DFT results

At the r2SCAN on HSE06 geometries level, Al on Hf's site next to Sc on Hf's site in HfO2 (space group Pca21) (charge -1, spin 1/2, about C1 symmetry, nucleus: O with 1 Al at 1.91 Å, 1 Hf at 2.29 Å and 1 Sc at 2.57 Å, with the most spin) (remark: this charge is never the stable one; the electron may be partly the host's own) shows a quadrupolar coupling constant χ of oxygen-17 of -11.3 MHz and a Voronoi spin population of the atom of 0.707 electrons.
According to PBE0-D3(BJ)//ωB97X-D3(BJ), the gas-phase silylation NbBr5 + SiH2Cl2 → Nb(SiHCl2)Br4 + HBr (remark: not checked against measurements) has an enthalpy of activation at 298 K (singlet pathway, from separated reactants) of 101.6 kJ/mol.
At the LAK on r2SCAN geometries level, a Zn atom (bonded to 4 O; to 5 O without the defect; 3.92 Å from the defect) at an O vacancy (charge 0; the missing O was bonded to 2 Ga and 1 Zn; nearest metals Ga at 1.5 Å, Ga at 1.5 Å, Zn at 2.1 Å, Zn at 3.0 Å and Zn at 3.4 Å) in amorphous oxide of Ga and Zn in the atomic ratio 1:5 (remark: such values missed their lab check; a learned potential made the glass) shows a QCC C_Q for Zn-67 of -33.7 MHz.
According to RPBE//r2SCAN+rVV10, the reaction O-H* + SiMe4 → O-SiMe3* + CH4 (first ligand exchange) on amorphous SiO<sub>2</sub> with a surface OH density of 4.1 nm⁻² (simulation box cross-sectional area: 1.45 nm2) (remark: not checked against measurements; one patch of a glass that a learned potential made; the reference surface relaxed to a lower form) has a reactant adsorption energy (negative if bound) of 0.37 eV, a reaction energy after byproduct desorption, relative to the separated reactants of -1.11 eV, an overall reaction energy at the most favourable site found (isolated reactants → isolated products) of -0.95 eV, a ΔE (separated reactants → adsorbed products, before desorption) of -0.93 eV and an E<sub>des</sub> of the gas-phase product of -0.18 eV.
At the optB88-vdW//rev-vdW-DF2 level, SiH<sub>2</sub>CH<sub>3</sub> on Co/Si-terminated CoSi(100) at an EtCp precoverage of 1.9 per nm² (slab area 1.56 × 10⁻¹⁴ cm² per cell) (remark: the same calculation in rev-vdW-DF2 missed its lab check on clean surfaces) shows a formation energy referenced to gas-phase CH<sub>4</sub>, SiH<sub>4</sub> and H<sub>2</sub> of -0.92 eV.
According to ωB97X-D3(BJ), the product complex of the gas-phase ligand exchange Sc(Me-amd)Cp2 + AlCl3 → ScCp2Cl + Al(Me-amd)Cl2 (singlet; Me-amd: N,N'-dimethylacetamidinate) has an entropy difference ΔS vs. free reactants (298 K, 1 bar) of -199.0 J/(mol K), a Sc···Cl separation in the additional bonding contact between the reactants of 2.55 Å, a Mayer bond order for the additional inter-reactant Sc-Cl bond of 0.57, a C···Al separation in the additional bonding contact between the reactants of 2.37 Å, a Mayer bond order for the additional inter-reactant C-Al bond of 0.13 and a Hirshfeld fragment charge (first reactant) of 0.16 e.
At the PBEsol on HSE06 geometries level, Cu at the Ga position in zinc-blende GaP (charge -1, spin 1/2, about C1 symmetry, nucleus: Ga with 4 P at 2.34 to 2.37 Å, 3.87 Å from the atom with the most spin) (remark: the isotropic part lacks core polarization) shows an A<sub>iso</sub>(⁶⁹Ga) of -20.3 MHz and a dipolar hyperfine coupling T(⁶⁹Ga) (A∥ = A<sub>iso</sub> + 2T) of -0.60 MHz.
At the r2SCAN+rVV10 level, a ferroelectric o-phase (Pca21) Hf<sub>0.5</sub>Zr<sub>0.5</sub>O<sub>2</sub> (001) layer between two grounded Cr (110) contacts (8 cation planes thick, ordered alloy, bcc Cr strained to fit the film, abrupt single-domain model, polarization counted from cubic fluorite, at the interface that the polarization points toward) (remark: not checked against measurements; the electrode is strained by up to 5.4%) shows a surface density of contacts between the film's Hf and the electrode's Cr of 18.9 per nm², a shortest Hf(film)–Cr(electrode) distance of 2.69 Å and a mean separation of film Hf and electrode Cr atoms in contact across the interface of 3.16 Å.